Computed values

P at the Σ17 (530)[001] symmetric tilt grain boundary in bcc Mo, most stable site, one solute atom per 0.87 nm² by DFT-r2SCAN → distance between the phosphorus solute and its closest molybdenum neighbor 2.28 Å, Bader charge on the P solute atom -1.22 e, atomic volume of the P solute (Voronoi) 12.4 Å³